formula & space group & system & functional & result & experimental value \\
\hline
černýite (Cu$_2$CdSnS$_4$) & - & pressure: 3 GPa & HSE06 & lattice parameter along the a axis 5.548 Å; lattice parameter c 10.74 Å; crystal density 4.888 g cm⁻³; average nearest-neighbor distance 2.342 Å; shortest bond length from Cd to its first coordination sphere 2.513 Å; distance from cadmium to the furthest atom in its first coordination sphere 2.513 Å & Cu2CdSnS4 (stannite, I-42m) at ambient pressure: a = 5.586, c = 10.834 Å (300 K); Cu2CdSnS4 (tetragonal, I-42m) at ambient pressure: density = 4.75 g/cm³ (experimental) \\
TiPt$_2$S$_2$Se$_4$ & P3m1 & (0001) biaxial strain, ε = -0.5% & r2SCAN+D3(BJ) & average DOS within approximately ±0.2 eV of the Fermi level 0.195 states/eV per atom; energy difference ΔE with respect to the unstrained lattice 0.535 meV per atom; direction-averaged in-plane stress σ$_{ip}$ (positive for tension) -0.846 GPa & - \\